Simulation summary

tetragonal Sc5P4Se (space group I4/m, no. 87) was studied in r2SCAN, where its bulk modulus B equals 101 GPa.